Simulation summary

With HSE06+D3, we obtain for NaPS2 (P21/m) a net moment of 0.00 μB per atom.

With PBE against the same mixture, we obtain for calcium lanthanum rhodium phosphide (CaLaRh2P2) (Imm2) (compare: mixture) an energy in PBE above the mixture of its competing phases of 28 meV per atom.